Computed values

MoW₂Nb₂Ta (Amm2, orthorhombic) / PBEsol / volume: 16.4 Å³/atom